Simulation summary

According to LC-ωPBE-D3(BJ)/SMD//B3LYP-D4 with no outer waters, the aqueous conversion of [WO2(C2H4NO2)(OH)(H2O)] (distorted octahedral, singlet, ligand bound by 1 amine N and 1 carboxyl O) to [WO2(C2H5NO2)(OH)2] (trigonal bipyramidal, singlet, ligand bound by 1 carboxyl O, protonated at amine N) (balanced by liquid water; ligand, in any protonation state: glycinate) (remark: not checked against measurements) has a change in standard Gibbs free energy at 25 °C of 3.0 kJ mol⁻¹.

According to ωB97M-V//ωB97X-D3(BJ), gaseous CI4 (name: tetraiodomethane) (remark: not checked against measurements) has an adiabatic ionization energy (rearranged cation) of 8.98 eV, an E(neutral) − E(anion) with both at the neutral equilibrium geometry of 1.47 eV, an adiabatic EA of 2.07 eV and a vertical detachment energy (VDE) of the anion of 2.17 eV.

At the ωB97M-V//ωB97X-D3(BJ) level, the gas-phase reaction Si(CH3)3(N(CH3)2) + Si(NH2)4 → Si(CH3)3(NH2) + Si(NH2)3(N(CH3)2) (second reactant: a molecular model of an amino group; surface modeled: silicon nitride) (remark: not checked against measurements) shows a ΔH$_{rxn}$ at 298 K of 2.8 kJ mol⁻¹, a ΔG$_{rxn}$ (100 °C, 1 bar) of -2.9 kJ mol⁻¹, a ΔG$_{rxn}$ (200 °C, 1 bar) of -4.5 kJ mol⁻¹, a ΔG$_{rxn}$ (300 °C, 1 bar) of -6.0 kJ mol⁻¹ and a ΔG$_{rxn}$ (400 °C, 1 bar) of -7.6 kJ mol⁻¹.

At the rev-vdW-DF2//r²SCAN+rVV10 level, the reaction Ga(OCH3)3* + 3 H* (on O) → Ga vacancy holding 3 H + Ga(OCH3)3(g) at a top Ga atom (originally bonded to 3 O) on bare beta-Ga$_{2}$O$_{3}$(010) (1.37 nm² cell) (remark: not checked against measurements; the surface is metastable, as it has a lower form) shows an E$_{des}$(etch product) of 4.29 eV.

At the ωB97M-V/SMD//B3LYP-D4 level, the reaction of Si(OH)$_{3}$-NHSiH$_{3}$ (SiN cluster model) with liquid water to break the Si-N bond (3 further explicit waters, in pure water, associative path) (remark: this method missed its lab check; ωB97M-V's Si-N barriers are far below those from measured etch rates) shows a ΔG‡ at 25 °C (maximum rise in G from the reactants or any prior minimum) of 88.9 kJ mol⁻¹ and a log10 of the pseudo-first-order Eyring rate constant per bond in s⁻¹ at 25 °C in pure water of -2.8.

According to PBE0-D3(BJ)//ωB97X-D3(BJ), the gas-phase dissociative electron attachment e⁻ + MoOS → MoS + O⁻ (remark: not checked against measurements) has a thermochemical threshold at 0 K of 4.68 eV.

At the transition-state theory on optB88-vdW//r²SCAN+rVV10 level, methanethiol adsorbed on bare Ru(0001) slab (1.01 nm² cell) (remark: not checked against measurements) shows a k$_{B}$ T² d ln k$_{des}$/dT for molecular desorption at 250 °C of 1.37 eV, a decadic logarithm of the molecular desorption rate constant in s⁻¹ at 150 °C of 0.9, a decadic logarithm of the molecular desorption rate constant in s⁻¹ at 250 °C of 4.0, a decadic logarithm of the molecular desorption rate constant in s⁻¹ at 350 °C of 6.1 and a decadic logarithm of the molecular desorption rate constant in s⁻¹ at 450 °C of 7.6.

At the ωB97M-V/SMD//B3LYP-D4 level, the first transition state in the aqueous cleavage of the Si-O bond of SiF3-OH by H3PO4 (3 further explicit waters, etchant at 1 mol/L, associative path; at this point: Si-O forms) (remark: the vibrations don't confirm a saddle) shows a Wiberg index of the scissile Si–O bond to the leaving group of 0.83, a central Si atomic charge (IAO) of 2.07 e, a leaving O atom charge (IAO) of -0.92 e and a Wiberg bond order of the Si–O bond being formed of 0.19.

At the transition-state theory on r²SCAN+rVV10 (no better than guessing on published processes) level, the initial uptake of Si3H8 with no inhibitor on Si(100)-(2×1), with one H on each dimer atom versus amorphous SiO2 with 4.1 OH per nm² (precursor at 10 Pa) (remark: this method missed its lab check on sticking probabilities; first steps on ideal surfaces, not a film's selectivity; one patch of a glass that a learned potential made; the slab has a lower form; this approach missed its lab check on selectivity) shows a log10 uptake selectivity (rate on H-terminated Si over rate on SiO$_{2}$) at 400 °C of -5.3, a log10 uptake selectivity (rate on H-terminated Si over rate on SiO$_{2}$) at 500 °C of -4.5 and a log10 uptake selectivity (rate on H-terminated Si over rate on SiO$_{2}$) at 600 °C of -3.8.

According to PBEsol (partly with r²SCAN force constants) + T-matrix and Boltzmann transport, Te on As's site in zinc-blende GaAs in F-43m (charge +1, no free-carrier scattering, 1e20 defects/cm³) (remark: the same calculation in r2SCAN missed its lab check on dopants that give free carriers) has an average phonon-defect scattering rate at 0.5 THz due to the mass difference only of 0.0080 ns⁻¹, an average phonon-defect scattering rate at 1 THz due to the mass difference only of 0.18 ns⁻¹, an average phonon-defect scattering rate at 1.5 THz due to the mass difference only of 2.3 ns⁻¹, an average phonon-defect scattering rate at 2 THz due to the mass difference only of 12 ns⁻¹, an average phonon-defect scattering rate at 3 THz due to the mass difference only of 6.4 ns⁻¹ and an average phonon-defect scattering rate at 4 THz due to the mass difference only of 4.8 ns⁻¹.

At the HSE06 hybrid DFT level, NaCl-type lanthanum monotelluride (r2SCAN structure) (remark: without dispersion, so weakly bound layers or chains may lie too far apart) shows a ⟨v$_{F}$⟩ of 8.90 ×10⁵ m/s.

At the HSE06 hybrid DFT level, a vacancy of S beside a vacancy of S in the same plane in free-standing monolayer 2H-WS2 (remark: such sites, shapes and spins missed their lab check) shows a net magnetic moment from spin at q = 0 of 0.0 μB and a net magnetic moment from spin at q = -1 of 1 μB.

According to r²SCAN on r²SCAN+rVV10 geometries, a C atom (in C6H17N2OZr; bonded to 3 H and C; one of 2 alike) of the adsorbed product of the step O-Zr(NEtMe)3* + H2O → O-Zr(NEtMe)2(OH)* + HNEtMe (earlier: Zr(NEtMe)4 binds at O-H and loses NEtMe as HNEtMe) on hydroxylated monoclinic ZrO$_{2}$(-111) surface (4.5 bridging OH/nm²) (coverage 0.75 per nm²) (remark: the product may have lower forms) has a net Bader charge of the carbon atom in the ground state of 0.04 e, a net Bader charge of the core-ionized carbon atom, core-hole charge included of -1.10 e, an extra electrons in the adsorbate's Bader volumes with the core hole relative to the ground state (overestimate of charge transfer) of 0.11 and a highest minus lowest initial-state C 1s core-level shift (CLS) among like atoms of 0.11 eV.

According to PBE0-D3(BJ)/SMD//B3LYP-D4, the aqueous cleavage of the Si-O bond of Si(OH)3-OPO(OH)2 (a cluster model of phosphosilicate glass) by F⁻ (3 further explicit waters, etchant at 1 mol/L, associative path) (remark: this method missed its lab check) has a relative Gibbs energy of the pre-reactive complex (25 °C, separated reactants as zero) of -39.1 kJ mol⁻¹, a Gibbs free energy difference ΔG at 25 °C of transition state 1 (Si-F formation accompanied by H transfer) with respect to the sum of the isolated reactants of -4.2 kJ mol⁻¹, a Gibbs free energy change for forming the intermediate adduct from the separated reactants at 25 °C of -38.9 kJ mol⁻¹, a Gibbs free energy of TS2 (Si–O bond cleavage) relative to the separated reactants at 25 °C of -30.8 kJ mol⁻¹ and a Gibbs free energy of the product complex relative to the separated reactants at 25 °C of -53.2 kJ mol⁻¹.

According to r2SCAN meta-GGA, an additional potassium atom in the amorphous Na$_{2}$Si$_{2}$O$_{5}$ matrix (charge +1, Fermi level at mid-gap, mean over cells' lowest sites) (remark: not checked against measurements; a learned potential made the glass) has a solution energy with respect to elemental bulk K of -1.76 eV and a solution energy with a gas-phase K atom as reference of -2.61 eV.

At the r²SCAN+rVV10 level, the reaction Ti* + Hhfac(g) → Ti(hfac)* + H* (on O) at a top Ti atom (originally bonded to 5 O) on clean anatase TiO$_{2}$(101) (1.55 nm² cell) (remark: not checked against measurements) shows a ΔE$_{uptake}$ of the ligand of -1.53 eV.